First-principles data

With EAM (force field), we obtain for orthorhombic Co4Pt3Ni (Immm) an atomic volume of 12 Å3/atom.
Calculations on orthorhombic WMoRuNi (Pmm2) (+1.6% uniaxial strain along [010]) with PET-OMat-S (machine-learned potential) yield an atomic volume of 14 Å3/atom.
With DFT-PBEsol, we obtain for orthorhombic Al7N3P3As (Imm2) a ΔH_f of -0.7 eV/atom.
With DFT-r2SCAN, we obtain for orthorhombic ScGaGe (Cmcm) a ΔH_f of -0.6 eV/atom.
Calculations on IrRu6 (R-3m) with DFT-HSE06 yield a theoretical energy band gap of 0.0 eV.
Calculations on monoclinic Mg2Zn4SSe5 (Cm) with DFT-HSE06 yield a ⟨d_NN⟩ (Mg site, 4-fold coordination) of 2.519 Å.
With ωB97X, we obtain for HgMg3S3Te (P3m1) a theoretical direct band gap of 5.124 eV.
With SevenNet-0 (machine-learned potential), we obtain for tetragonal TiNi4Al5 (P4/mmm) (-1% biaxial strain in the (001) plane) an atomic volume of 13 Å3/atom.
With SevenNet-0 (machine-learned potential), we obtain for monoclinic CrRh2Te4 (C2/m) (-3% biaxial strain in the (100) plane) an atomic volume of 23 Å3/atom.
With MVS, we obtain for tetragonal Mn2Co4AlGe (P4/mmm) (+3% uniaxial strain along [001]) a total magnetic moment per atom of 1.3 μB/atom.
Calculations on trigonal CsHgTlCl6 (P312) (+3% uniaxial strain along [11-20]) with PET-MAD-S 1.6 (machine-learned potential) yield an atomic volume of 36 Å3/atom.
With TM, we obtain for orthorhombic Ag3NbSe2Te2 (Fmm2) (on the lattice of K3NbSe2Te2) a theoretical direct band gap of 1.344 eV.